Simulation summary

When gaseous AlMe2(NHMe) (name: dimethyl(methylamido)aluminium) is calculated with ωB97X-D3(BJ), the Hirshfeld charge on the Al atom is 0.57 e, the Hirshfeld charge on each methyl ligand is -0.19 e and the Hirshfeld charge on the methylamido ligand is -0.19 e.